Simulation summary

Within PBEsol, a single Ga adatom on Pd(100) (remark: the same calculation in r2SCAN+rVV10 missed its lab check on metal adatoms) is found to have an adsorption energy from the free atom (negative if bound) of -5.065 eV.
Within RPBE, a Mn adatom on Rh(110) (remark: the same calculation in r2SCAN+rVV10 missed its lab check on metal adatoms) is found to have an adsorption energy from the free atom (negative if bound) of -3.599 eV.
Within r²SCAN+rVV10, a single Au atom adsorbed on Ni(111) at a biaxial strain of −1.5% (remark: this method missed its lab check on metal adatoms) is found to have an adsorption energy from the free atom (negative if bound) of -3.539 eV.
a single Ag atom adsorbed on Au(111) at a biaxial strain of −3% was studied in PBEsol (remark: the same calculation in r2SCAN+rVV10 missed its lab check on metal adatoms), where its adsorption energy from the free atom (negative if bound) equals -2.362 eV.
Within RPBE, Ru/Cu(111) (single Ru adatom, 0.25 ML Cl) (remark: the same calculation in r2SCAN+rVV10 missed its lab check on metal adatoms; the adatom is metastable, as it's lower once it enters or rearranges the surface; the added element's arrangement is assumed) is found to have an adsorption energy from the free atom (negative if bound) of -3.816 eV.
Within r²SCAN+rVV10, an individual rhenium adatom on the surface of monolayer 1T-HfS2 (remark: this method missed its lab check on metal adatoms; may depend on the cell and k-mesh) is found to have an adsorption energy from the free atom (negative if bound) of -3.832 eV.
Within rev-vdW-DF2, an individual gold adatom on the surface of monolayer 1T-PtS2 (remark: the same calculation in r2SCAN+rVV10 missed its lab check on metal adatoms) is found to have an adsorption energy from the free atom (negative if bound) of -1.296 eV.
a single W adatom on Mo(110) with Ag in a quarter of its top layer was studied in PBEsol (remark: the same calculation in r2SCAN+rVV10 missed its lab check on metal adatoms; the adatom is metastable, as it's lower once it enters or rearranges the surface; the added element's arrangement is assumed), where its adsorption energy from the free atom (negative if bound) equals -7.395 eV.
Within r²SCAN+rVV10, an adsorbed Hf monomer on clean α-Al2O3(0001) (remark: this method missed its lab check on metal adatoms; the adatom is metastable, as it's lower once it enters or rearranges the surface) is found to have an adsorption energy from the free atom (negative if bound) of -4.522 eV.
Within RPBE, a F adatom on Al(100) (remark: not checked against measurements) is found to have an adsorption energy from the free atom (negative if bound) of -4.904 eV.
a Cl adatom on Ag(110) was studied in RPBE (remark: not checked against measurements), where its adsorption energy from the free atom (negative if bound) equals -2.874 eV.
an Ag adatom on W(211) was studied in PBEsol (remark: the same calculation in r2SCAN+rVV10 missed its lab check on metal adatoms), where its adsorption energy from the free atom (negative if bound) equals -3.465 eV.
one cobalt adatom on a 1×1 commensurate palladium overlayer two atomic layers thick on Ru(0001) was studied in r²SCAN+rVV10 (remark: this method missed its lab check on metal adatoms; the added element's arrangement is assumed), where its adsorption energy from the free atom (negative if bound) equals -3.640 eV.
Within rev-vdW-DF2, a single W atom adsorbed on clean NiAl(110) (remark: the same calculation in r2SCAN+rVV10 missed its lab check on metal adatoms) is found to have an adsorption energy from the free atom (negative if bound) of -4.803 eV.
Within r²SCAN+rVV10, a single Zr adatom on bare TaC(100) (remark: this method missed its lab check on metal adatoms) is found to have an adsorption energy from the free atom (negative if bound) of -4.426 eV.
an individual fluorine adatom on the surface of monolayer 1T-HfSe2 was studied in r²SCAN+rVV10 (remark: not checked against measurements; may depend on the cell and k-mesh), where its adsorption energy from the free atom (negative if bound) equals -2.984 eV.